First-principles data

Ga2NaKSb8 in Pmn2_1, orthorhombic
functional: r2SCAN+rVV10
magnetic moment: 0.00 μB per atom

kesterite Cu2ZnSiS4 in I-4, (112) surface
functional: DFT-r2SCAN
surface energy: 0.65 J/m²

SnNb2Ta in P-4m2, tetragonal
functional: DFT-r2SCAN
bulk modulus: 178 GPa

RhCoFe2 in P4/mmm, tetragonal, start: r²SCAN
functional: G0W0@r2SCAN
lifetime of electrons at 2 eV by G0W0: 2.6 fs
inelastic mean free path of electrons at 2 eV by G0W0: 1.1 nm
lifetime of holes at 2 eV by G0W0: 11.2 fs
inelastic mean free path of holes at 2 eV by G0W0: 2.6 nm
inelastic mean free path of electrons at 5 eV by G0W0: 1.2 nm
ratio of majority to minority electrons' paths at 2 eV by G0W0: 25.9

W3Ni2Cs2O12 in C2/m, monoclinic
functional: r2SCAN+U
largest atomic moment: 1.69 μB
magnetisation: 0.00 T
lead of parallel spins over the best other order: -1 meV per magnetic atom

Al12Mg13Ca4 in I-43m, cubic
functional: DFT-r2SCAN
width of the hyperbolic range of photon energy: 0.00 eV
chroma C*: 2
lightness L*: 90
redness a*: -1
yellowness b*: -2
least plasma energy over polarisations: 3.48 eV

In4Te2Se3 in P-3m1, trigonal
functional: rev-vdW-DF2
magnetic moment: 0.00 μB per atom

SnPbSe2 in R3m, rhombohedral
functional: DFT-HSE06
theoretical least direct gap: 0.47 eV
density: 7.00 g/cm³
energy above competing phases: 27 meV/atom

GeSi8As7 in P2/m, (201) surface
functional: DFT-r2SCAN
remark: perhaps lowered by a distortion
surface energy: 0.24 J/m²

magnesium tin nitride in Pna2_1, orthorhombic, wavelength: 470, thickness: 500, diameter: 20, bias: 1.2, gap: HSE06, bands: semilocal
functional: AMSET (on r2SCAN's bands)
mobility of electrons in the photodiode: 867.3 cm²/(V s)
mobility of holes in the photodiode: 51.2 cm²/(V s)

Zn2CaSb2 in P-3m1, trigonal
functional: r2SCAN+rVV10
bulk modulus: 53 GPa

Bi3NaS5 in C2/c, monoclinic
functional: r2SCAN+rVV10
density: 5.76 g/cm³
energy above competing phases: 25 meV/atom
cohesive energy: 3.31 eV/atom